| Crystal | Symmetry | Theory | Result |
|---|---|---|---|
| BeS | P6$_{3}$mc | r²SCAN | rigidity modulus 70 GPa; Young's modulus of elasticity 169 GPa |
| CaNbPd$_{6}$ | Fm$\bar{3}$m | r²SCAN | formation energy per atom -0.5 eV/atom |